Q: What does RPBE give for Al at the Σ7 (321)/[-111] symmetric tilt GB in bcc Mo (areal solute density 1/0.93 nm⁻²) (remark: only its sign in r2SCAN was checked against measurements)?
A: The change in ideal work of separation per segregant atom, Rice-Wang thermodynamic model, segregant at its most favourable site on either fracture surface (negative if embrittling) is -0.51 eV.

Q: What does r²SCAN give for an In atom (bonded to 6 O; 3.93 Å from the defect) at interstitial H (charge +1; as a hydroxyl; nearest metals Ga at 2.3 Å, Ga at 2.4 Å, In at 2.6 Å, Ga at 3.0 Å and Ga at 3.0 Å) in amorphous InGaZnO4 (cooled at 3 K/ps) (remark: such values missed their lab check, which had only other elements; a learned potential made the glass)?
A: The ¹¹⁵In C_Q is -252 MHz and the quadrupole asymmetry parameter η is 0.32.

Task: estimate the ωB97M-V//ωB97X-D3(BJ) result for gaseous AsCl2(NEt2) (name: dichloro(diethylamino)arsine).
Answer: As 4p character of the excess-electron orbital in the relaxed anion 69 %, N 2p character of the excess-electron orbital in the relaxed anion 14 %, Cl 3p character of the excess-electron orbital in the relaxed anion 12 % and √⟨r²⟩ of the excess-electron orbital at the anion's equilibrium structure 1.9 Å

Task: estimate the transition-state theory on optB88-vdW//r2SCAN+rVV10 result for the reaction O-H* + Ru(acac)2(CO)2 → O-Ru(acac)(CO)2* + Hacac (Ru(acac)2(CO)2 = bis(acetylacetonato)dicarbonylruthenium) at a full inhibitor layer of (dimethylamino)trimethylsilane (bound by SiMe3(NMe2) + H* → SiC3H9* + C2H7N; 2.8 per nm²), less one molecule per cell, on amorphous SiO2 with 4.1 OH/nm² (surface cell area 1.45 nm², p = 10 Pa) (remark: not checked against measurements; crowded by its periodic images; from a constrained structure, not a true saddle; one patch of a glass that a learned potential made; the slab has a lower form; the top may be a constrained point on the way into the layer; with estimated vibrations).
Answer: E_a(from adsorbed state, 250 °C) in the Arrhenius rate law 1.46 eV and log10 of the rate constant from the adsorbed state in s⁻¹ at 250 °C -3.0

Task: estimate the ωB97M-V//r2SCAN+rVV10 result for trisilylamine adsorbed on amorphous HfO2 with 6.7 OH per nm² (adsorbed as the whole molecule, 0.84 per square nanometre) (remark: not checked against measurements; one small patch, and a learned potential made the glass).
Answer: adsorbate binding energy E_b (more negative = stronger binding) -0.95 eV

Task: estimate the PBEsol on HSE06 geometries result for Nb at an interstitial site in silicon (charge +2, spin 3/2, about Td symmetry, nucleus: Nb with 10 Si at 2.49 to 2.79 Å, part of the defect and with the most spin) (remark: transition-metal guests' couplings missed their lab check; sensitive to the k-mesh; much of the isotropic part may be the PAW potential's error; the PAW potential put a test molecule's isotropic part far off; the orbital term is left out, and may be large).
Answer: A_iso(⁹³Nb) -18.6 MHz

Task: estimate the rev-vdW-DF2 result for N(CH3)3* + O* → CH3N(CH2)CH3* + OH* on Ru(0001).
Answer: carbon-hydrogen distance in the activated complex (bond being broken) 1.47 Å, transition-state H–O distance for the bond being formed 1.26 Å, rigid-slab imaginary frequency at the first-order saddle point, given as a positive number 1446 1/cm, transition-state net Bader charge of the adsorbate -0.72 e and zero-point vibrational energy correction to the forward reaction barrier -0.17 eV

Task: estimate the HSE result for In-substituted wurtzite GaN (25% cation-site substitution) (no applied stress, one SQS realization with cell contents Ga36In12N48) (remark: the same calculation in r2SCAN+rVV10 missed its lab check).
Answer: ε_∞,⊥ 5.46 and optical dielectric constant along the c-axis 5.61